formula  system  theory  remark  2nd shortest d(Li–O) at the defect [Å]  d_min(Li–O) at the defect [Å]  net spin magnetic moment [Bohr magnetons]
ZnO (zinc(II) oxide)  substitutional Li impurity at the Zn site next to the Li interstitial, Cs geometry, charge q = 0  DFT (r2SCAN)  the structure may be metastable in r2SCAN  1.817  1.807  0